Q: What does SevenNet-0+D3(BJ) (machine-learned potential) give for neutral v_N in N2NaTa (R-3m) (28-atom supercell, elemental reference states)?
A: The formation energy E_f is 2.80 eV.

Task: estimate the PET-OMAD-S (machine-learned potential) result for a neutral Pt-on-Mo antisite in MoPt2Si3 (Pmc21) (24-atom cell, from the pure elements).
Answer: formation energy E_f 0.96 eV